Simulation summary

According to PBEsol, ordered Ge0.75Si0.25 (P-4m2, no. 115) (at 6 GPa) has a volume of 20.7 A^3/atom.